Computed values

[DD-PBE0 on HSE06 geometries] monoclinic zirconium oxide, Ni_Zr, charge 0, spin 1, about C1 symmetry, nucleus: Zr with 7 O at 2.05 to 2.28 Å, 3.87 Å from the atom with the most spin (remark: hardly checked against measurements for such a metal; a lower, rearranged state exists; the isotropic part lacks core polarization): axial ⁹¹Zr hyperfine coupling b (A∥ = a + 2b) = 0.18 MHz